r2SCAN+D4 predicts that In substituting for Al (next to 1 N) in Al6C3N2 [R-3m] (16.7% In) has a theoretical E_LUMO − E_HOMO of 0.179 eV.
DFT-r2SCAN gives a Ba-on-Cs substitution in cesium molybdenum fluoride Cs2MoF6 [P-3m1] (on 1 of 6 sublattice sites) a theoretical largest energy gap near the Fermi level of 3.874 eV.
r2SCAN+SOC predicts that the (110) surface of Ti-Ir-Au compound Ti4IrAu [P4/mmm] (t_film = 4.3 Å) has a work function φ of 4.2 eV.
DFT-HSE06 gives a Pb-on-Si substitution in β-Si3N4 [P6_3/m] (4.17% Pb substitution) a theoretical largest energy gap near the Fermi level of 4.265 eV and a theoretical E_LUMO − E_HOMO of 4.265 eV. Experiment gives undoped Si3N4 (amorphous) a band gap of 5.0 eV (stoichiometric).
DFT-HSE06 gives the (10-11) surface of W-Rh compound WRh3 [P6_3/mmc] (t_film = 15.9 Å) a theoretical VBM–CBM gap of 0.0 eV.
DFT-HSE06 gives a Na-on-Ir substitution in iridium oxide IrO2 [P4_2/mnm] (on 1 of 8 sublattice sites) (remark: doubtful: it includes the strain energy of another functional's geometry) a substitutional energy of 1.2 eV.
DFT-r2SCAN predicts that a Ge-on-C substitution (site 1 of 8) in MoW2Si5C8 [R3m] (12.5% Ge substitution) has a N(E) within ~0.4 eV of EF of 0.376 states/eV per atom.
DFT-HSE06 predicts that a neutral Zr-site vacancy (4-fold site) in zirconium platinum germanide Zr6PtGe2 [P31m] (periodic cell with 27 atoms) has a N(E) within ~0.4 eV of EF of 0.714 states/eV per atom.